compound	symmetry	system	functional	remark	result
Ta$_{5}$V$_{4}$Co	P4/mmm, #123	-	OFR2	-	density of states N(E) averaged over approximately E$_{F}$ ± 0.2 eV 1.301 states/eV per atom
TiWNiAl$_{5}$	P2, #3	-	DFT-PBEsol	-	density of states N(E) averaged over approximately E$_{F}$ ± 0.2 eV 0.601 states/eV per atom
Mo$_{2}$WNi$_{3}$AlGe$_{2}$	Pm, #6	-	r2SCAN+rVV10	-	density of states N(E) averaged over approximately E$_{F}$ ± 0.2 eV 0.804 states/eV per atom
Mg$_{2}$Co$_{2}$Pb	P4/mbm, #127	-	PBEsol+SOC	-	density of states N(E) averaged over approximately E$_{F}$ ± 0.2 eV 0.775 states/eV per atom; largest on-site spin moment 0.580 μB; maximum on-site orbital magnetic moment (absolute value) 0.036 μB
NbCo	Pmma, #51	-	DFT-r2SCAN	-	density of states N(E) averaged over approximately E$_{F}$ ± 0.2 eV 0.948 states/eV per atom; average electron speed at the Fermi level 3.383 10⁵ m/s
MoS$_{3}$	Cmcm, #63	-	rVV10	-	density of states N(E) averaged over approximately E$_{F}$ ± 0.2 eV 0.416 states/eV per atom
V2FeGa	Ama2	-	DFT-r2SCAN	-	density of states N(E) averaged over approximately E$_{F}$ ± 0.2 eV 0.612 states/eV per atom
BaAu2P2	I4/mmm	-	WC	-	density of states N(E) averaged over approximately E$_{F}$ ± 0.2 eV 0.214 states/eV per atom
Na$_{4}$Si$_{3}$Ge	Pmm2, #25	biaxial ε$_{∥}$ = +1%, (010) plane	TPSS	-	density of states N(E) averaged over approximately E$_{F}$ ± 0.2 eV 0.266 states/eV per atom
Os$_{2}$CoGe	F-43m, #216	-	DFT-r2SCAN	-	density of states N(E) averaged over approximately E$_{F}$ ± 0.2 eV 0.753 states/eV per atom; average electron speed at the Fermi level 3.738 10⁵ m/s; spin polarization near the Fermi level 17.87 %; largest on-site spin moment 1.839 μB
RbTiBr$_{3}$	P6$_{3}$/mmc, #194	-	r2SCAN+SOC	-	density of states N(E) averaged over approximately E$_{F}$ ± 0.2 eV 0.555 states/eV per atom; largest on-site spin moment 1.108 μB; maximum on-site orbital magnetic moment (absolute value) 0.012 μB
YNiIn	P-62m, #189	biaxial ε$_{∥}$ = +1%, (10-10) plane	WC	-	density of states N(E) averaged over approximately E$_{F}$ ± 0.2 eV 0.823 states/eV per atom
Sr2RuS4	I4/mmm	-	OFR2	-	density of states N(E) averaged over approximately E$_{F}$ ± 0.2 eV 0.677 states/eV per atom
CrCo$_{7}$	P4/mmm, #123	biaxial ε$_{∥}$ = +1.5%, (001) plane	DFT-PBEsol	doubtful	density of states N(E) averaged over approximately E$_{F}$ ± 0.2 eV 1.212 states/eV per atom; spin polarization near the Fermi level -58.72 %; largest on-site spin moment 1.704 μB; energy difference ΔE with respect to the unstrained lattice 4.091 meV atom⁻¹; average of the two in-plane principal stresses (tension taken as positive) 4.136 GPa
GeSb$_{2}$Se$_{2}$Te$_{2}$	R-3m, #166	at 0.5 GPa	TPSS	-	density of states N(E) averaged over approximately E$_{F}$ ± 0.2 eV 0.467 states/eV per atom
CuGePSe	R3m, #160	-	DFT (LDA)	-	density of states N(E) averaged over approximately E$_{F}$ ± 0.2 eV 0.182 states/eV per atom; average electron speed at the Fermi level 4.115 10⁵ m/s
AuAgPd$_{2}$In$_{2}$	P3m1, #156	biaxial ε$_{∥}$ = +2%, (0001) plane	AM05	-	density of states N(E) averaged over approximately E$_{F}$ ± 0.2 eV 0.382 states/eV per atom
Ag$_{4}$PbBi	F-43m, #216	-	DFT-r2SCAN	-	density of states N(E) averaged over approximately E$_{F}$ ± 0.2 eV 0.368 states/eV per atom
Pd$_{7}$Al$_{3}$	C2/m, #12	biaxial ε$_{∥}$ = -2.4%, (010) plane	vdW-DF-cx	-	density of states N(E) averaged over approximately E$_{F}$ ± 0.2 eV 0.300 states/eV per atom
Ta$_{6}$FeBi$_{2}$	P-62m, #189	at the lattice parameters of Ta$_{6}$FeSb$_{2}$	DFT-HSE06	-	density of states N(E) averaged over approximately E$_{F}$ ± 0.2 eV 0.456 states/eV per atom
Ir$_{4}$Cu	I4/m, #87	-	DFT-r2SCAN	-	density of states N(E) averaged over approximately E$_{F}$ ± 0.2 eV 0.835 states/eV per atom
ZrIr$_{2}$Au	P4/mmm, #123	uniaxially strained by +1% along [001]	revTPSS	-	density of states N(E) averaged over approximately E$_{F}$ ± 0.2 eV 0.768 states/eV per atom; average electron speed at the Fermi level 3.311 10⁵ m/s
Hf$_{3}$TiPt$_{6}$	Amm2, #38	biaxial ε$_{∥}$ = +0.5%, (001) plane	DFT-PBEsol	-	density of states N(E) averaged over approximately E$_{F}$ ± 0.2 eV 0.503 states/eV per atom; energy difference ΔE with respect to the unstrained lattice 0.895 meV atom⁻¹; average of the two in-plane principal stresses (tension taken as positive) 1.806 GPa
Co$_{3}$Pt$_{5}$	P4/mmm, #123	-	PBEsol+SOC	-	density of states N(E) averaged over approximately E$_{F}$ ± 0.2 eV 1.063 states/eV per atom; largest on-site spin moment 1.891 μB; maximum on-site orbital magnetic moment (absolute value) 0.068 μB
In$_{2}$ScPd$_{3}$	P4/mmm, #123	-	vdW-DF-C09	-	density of states N(E) averaged over approximately E$_{F}$ ± 0.2 eV 0.461 states/eV per atom
TaV$_{2}$C$_{2}$	Immm, #71	-	DFT-PBEsol	-	density of states N(E) averaged over approximately E$_{F}$ ± 0.2 eV 0.479 states/eV per atom; polycrystalline shear modulus in the Voigt-Reuss-Hill approximation 137.2 GPa; Hill Young's modulus E$_{H}$ 346.6 GPa; Poisson's ratio (Voigt–Reuss–Hill average) 0.264; polycrystalline longitudinal sound velocity 6.841 km s⁻¹; transverse wave speed c$_{T}$ in a polycrystalline solid 3.876 km s⁻¹
ZrSe$_{2}$	R3m, #160	at the lattice parameters of MoSe$_{2}$	DFT (LDA)	-	density of states N(E) averaged over approximately E$_{F}$ ± 0.2 eV 0.531 states/eV per atom; average electron speed at the Fermi level 2.922 10⁵ m/s
Ni$_{2}$AgAl$_{5}$	Imm2, #44	-	DFT-PBEsol	-	density of states N(E) averaged over approximately E$_{F}$ ± 0.2 eV 0.425 states/eV per atom
Fe$_{2}$Sn	P6$_{3}$/mmc, #194	-	AM05	-	density of states N(E) averaged over approximately E$_{F}$ ± 0.2 eV 1.017 states/eV per atom; spin polarization near the Fermi level -56.28 %; largest on-site spin moment 2.485 μB
Ti2Ta2Nb2C3	C2/m	-	optB88-vdW	-	density of states N(E) averaged over approximately E$_{F}$ ± 0.2 eV 0.589 states/eV per atom
SnReMoS$_{6}$	P3m1, #156	-	r2SCAN+rVV10	-	density of states N(E) averaged over approximately E$_{F}$ ± 0.2 eV 0.389 states/eV per atom; spin polarization near the Fermi level 51.01 %; largest on-site spin moment 0.780 μB
SrCuSe$_{2}$	P4/mmm, #123	-	DFT-r2SCAN	-	density of states N(E) averaged over approximately E$_{F}$ ± 0.2 eV 0.288 states/eV per atom; average electron speed at the Fermi level 7.319 10⁵ m/s